DFT results

| Crystal | Case | Functional | Remark | Thermochemical threshold energy at 0 K [eV] |
|---|---|---|---|---|
| gas-phase dissociative ionization e⁻ + chd → C6H7 (SMILES [CH]1C=CC=CC1) + H⁺ + 2 e⁻ | parent molecule: 1,3-cyclohexadiene | B2GP-PLYP-D3(BJ)//ωB97X-D3(BJ) | this method's mean absolute error is over its lab check's limit; spin-contaminated | 16.75 |
| gas-phase dissociative ionization e⁻ + Al(tBu)Cl2 → Al(tBu)Cl + Cl⁺ + 2 e⁻ | - | PBE0-D3(BJ)//ωB97X-D3(BJ) | not checked against measurements | 17.89 |